First-principles data

vacancy-ordered double perovskite rubidium hexaiodopalladate; r2SCAN+rVV10; dω/dP of the highest-frequency phonon: 4.8 cm-1/GPa; −∂ln ν/∂ln V for the topmost phonon mode: 0.39; lowest Grüneisen parameter among modes from 50 cm-1 upward: 0.3; bulk modulus of elasticity: 16 GPa
BiIn3S6 (#11); r2SCAN+rVV10; dω/dP of the highest-frequency phonon: 7.3 cm-1/GPa; −∂ln ν/∂ln V for the topmost phonon mode: 0.66; lowest Grüneisen parameter among modes from 50 cm-1 upward: -0.5; bulk modulus of elasticity: 32 GPa
Ag2PdO2 (#71); r²SCAN; dω/dP of the highest-frequency phonon: 1.8 cm-1/GPa; −∂ln ν/∂ln V for the topmost phonon mode: 0.37; lowest Grüneisen parameter among modes from 50 cm-1 upward: -0.1; bulk modulus of elasticity: 100 GPa
BaPr2CuO5 (#127); r²SCAN; dω/dP of the highest-frequency phonon: 6.0 cm-1/GPa; −∂ln ν/∂ln V for the topmost phonon mode: 1.22; lowest Grüneisen parameter among modes from 50 cm-1 upward: 0.78; bulk modulus of elasticity: 131 GPa
YPd3S4 (#223); r²SCAN; dω/dP of the highest-frequency phonon: 5.2 cm-1/GPa; −∂ln ν/∂ln V for the topmost phonon mode: 1.63; lowest Grüneisen parameter among modes from 50 cm-1 upward: -0.1; bulk modulus of elasticity: 115 GPa
barite-type barium fluoroberyllate; r²SCAN; dω/dP of the highest-frequency phonon: 6.1 cm-1/GPa; −∂ln ν/∂ln V for the topmost phonon mode: 0.39; lowest Grüneisen parameter among modes from 50 cm-1 upward: 0.28; bulk modulus of elasticity: 60 GPa
AgCrTiS4 (#24); r²SCAN; dω/dP of the highest-frequency phonon: 6.7 cm-1/GPa; −∂ln ν/∂ln V for the topmost phonon mode: 1.46; lowest Grüneisen parameter among modes from 50 cm-1 upward: -4.9; bulk modulus of elasticity: 85 GPa
Bi6RuO12 (#2); r²SCAN; dω/dP of the highest-frequency phonon: 1.3 cm-1/GPa; −∂ln ν/∂ln V for the topmost phonon mode: 0.16; lowest Grüneisen parameter among modes from 50 cm-1 upward: -0.69; bulk modulus of elasticity: 79 GPa
PbSe (Cmcm); r2SCAN+rVV10; dω/dP of the highest-frequency phonon: 3.4 cm-1/GPa; −∂ln ν/∂ln V for the topmost phonon mode: 0.90; lowest Grüneisen parameter among modes from 50 cm-1 upward: -0.7; bulk modulus of elasticity: 36 GPa [measured: PbSe (Fm-3m): bulk modulus = 50 GPa]
Ti3SnO8 (#3); r²SCAN; dω/dP of the highest-frequency phonon: 4.3 cm-1/GPa; −∂ln ν/∂ln V for the topmost phonon mode: 1.16; lowest Grüneisen parameter among modes from 50 cm-1 upward: -0.22; bulk modulus of elasticity: 217 GPa
Pt5AgSi (#123); r²SCAN; dω/dP of the highest-frequency phonon: 3.4 cm-1/GPa; −∂ln ν/∂ln V for the topmost phonon mode: 1.96; lowest Grüneisen parameter among modes from 50 cm-1 upward: 1.96; bulk modulus of elasticity: 218 GPa
potassium hexafluoroiridate(V) (#148); r²SCAN (remark: In frozen waves, with the same functional and other k-points, the mode nearest to the one at 496 cm⁻¹ lies at 606, so that frequency is doubtful); dω/dP of the highest-frequency phonon: 4.3 cm-1/GPa; −∂ln ν/∂ln V for the topmost phonon mode: 0.13; lowest Grüneisen parameter among modes from 50 cm-1 upward: 0.09; bulk modulus of elasticity: 20 GPa